First-principles data

crystal	symmetry	case	method	result
In6PAs3Sb2	P3m1, no. 156	neutral arsenic-on-indium antisite defect (As_In) (site 1 of 6), 36 atoms per supercell	r²SCAN	density of states within about 0.4 eV of the Fermi level 0.431 states/eV per atom
(010)-oriented MgZnO2 surface	Pmc21, no. 26	11.2 Å thick layer	PBEsol	mean distance to the nearest neighbour 1.932 Å; distance between the film's outermost nuclei 9.326 Å; shortest distance between two atoms 1.891 Å
Sn3Se5S	-	nanosheet	HSE06@PBE	calculated band gap 1.52 eV
BaSrTiSnO6	Pmmm, no. 47	-	PBE	elastic Debye temperature 544.3 K